Simulation summary

formula & case & method & remark & result \\
\hline
a-HfO2 (6.7 OH/nm²) & reaction O-H* + HfCp(NMe2)3 → O-Hf(C5H5)(NMe2)2* + HNMe2 (HfCp(NMe2)3 = (cyclopentadienyl)tris(dimethylamido)hafnium) at a full inhibitor layer of octylphosphonic acid (bound by OctPO3H2 + OH* → PC8H17O3* + H* + H2O; 5.0 per nm²), 1.19 nm² cell, gas at 10 Pa & transition-state theory on HSE06-D3(BJ)//r2SCAN+rVV10 & not checked against measurements; a structure isn't fully relaxed; from a constrained structure, not a true saddle; one patch of a glass that a learned potential made; the reference layer relaxed to a lower form; with estimated vibrations & log10(k/s⁻¹) from the adsorbed state at 250 °C -165.8 \\
bare (110) face of tungsten & reaction WCl5 → WCl4* + Cl* at a full inhibitor layer of butanethiol (bound by BuSH → C4H9S* + ½ H2; 6.1 per nm²), 1.48 nm² cell, gas at 10 Pa & transition-state theory on optB88-vdW//r2SCAN+rVV10 & not checked against measurements; from a constrained structure, not a true saddle; the adsorbed precursor is ionized, so this holds only at about one per cell; the inhibitors move aside, over an unknown barrier; the product can fall back, so it assumes a further step that takes 1 s; the top may be a constrained point on the way into the layer; with estimated vibrations & base-10 logarithm of the per-site net rate in s⁻¹ at 250 °C, assuming no competing reactions -25.1; base-10 logarithm of the per-site net rate in s⁻¹ at 400 °C, assuming no competing reactions -22.4; base-10 logarithm of the per-site net rate in s⁻¹ at 550 °C, assuming no competing reactions -20.8 \\